crystal & symmetry & case & functional & remark & result \\
\hline
bixbyite In2O3 & Ia-3 & N on O's site next to interstitial H, charge 0, atom: In with 5 O at 2.14 to 2.28 Å and 1 N at 2.20 Å, 2.2 Å from the defect & HSE06 ΔSCF on r²SCAN geometries & such values missed their lab check, which had only other elements & core-level In 3d binding-energy shift (relative to the same site in the perfect crystal) -0.20 eV; core-level In 3d binding-energy shift (relative to the mean over In's sites in the perfect crystal) -0.19 eV \\
gas-phase ion-pair formation e⁻ + Ge(NHMe)4 → Ge(NHMe)3⁻ + NHMe⁺ (rearranged) + e⁻ & - & - & PBE0-D3(BJ)//ωB97X-D3(BJ) & not checked against measurements & thermochemical threshold energy at 0 K 7.85 eV \\